[r2SCAN+U] Cu3InO6 in Cmmm: elastic shear modulus = 74 GPa, Young's modulus = 197 GPa